AsI3 (space group P-31m) by PBE+D3(BJ) -> B0 13 GPa
RuCoNi2Al5 (space group Pmm2), at 16 GPa by r2SCAN meta-GGA (remark: doubtful) -> magnetic moment 0.33 μ_B/atom